Simulation summary

[PBEsol] Ca2MnBiO6 (space group #12) (remark: not the ground state): lowest optical phonon at the zone centre (negative if imaginary) = -51.15 cm⁻¹